Calculated properties

Within r2SCAN meta-GGA, NiGe (space group P6/mmm) (no spin) is found to have a density of 7.90 g/cm³, a cohesive energy of 4.48 eV/atom and a states at Fermi level of 0.346 per eV per atom.
SrPbGaF7 (strontium lead gallium fluoride) (space group C2/m) was studied in r2SCAN meta-GGA, where its density equals 5.60 g/cm³, its energy above competing phases equals -1 meV/atom and its cohesive energy equals 4.59 eV/atom.
Within r2SCAN meta-GGA, MgZrN2 (magnesium zirconium nitride) (space group R-3m) is found to have a density of 5.21 g/cm³, an energy above competing phases of 12 meV/atom and a cohesive energy of 5.84 eV/atom.
Within r2SCAN meta-GGA, beta-molybdenum diboride is found to have a density of 7.13 g/cm³, an energy above competing phases of -50 meV/atom, a cohesive energy of 6.43 eV/atom and a states at Fermi level of 0.31 per eV per atom. Experiment gives it a density of 7.12 g/cm³ (rhomb). Experiment gives MoB2 (hexagonal, P6/mmm) a cohesive energy of 6.55 eV per atom (atomization energy from thermochemical data at 298 K).
Ni2SnTe2 (nickel tin telluride) (space group P63/mmc) was studied in r2SCAN meta-GGA, where its density equals 7.71 g/cm³, its energy above competing phases equals -26 meV/atom, its cohesive energy equals 3.67 eV/atom and its states at Fermi level equals 0.64 per eV per atom.
Rb2AgSbCl6 (space group P21/c) was studied in r2SCAN+rVV10, where its density equals 3.59 g/cm³, its energy above competing phases equals 17 meV/atom and its cohesive energy equals 3.07 eV/atom.
Within r2SCAN meta-GGA, BaMg2Ag3 (space group I4/mmm) is found to have a density of 5.33 g/cm³, an energy above competing phases of 143 meV/atom, a cohesive energy of 2.44 eV/atom and a states at Fermi level of 0.52 per eV per atom.
Within r2SCAN+rVV10, AgScSe2 (silver scandium selenide) (space group R-3m) is found to have a density of 5.95 g/cm³ and a cohesive energy of 4.44 eV/atom. Experimentally, AgScSe2 (orthorhombic, AgErSe2 type, P212121) has a density of 5.33 g/cm³ (X-ray density).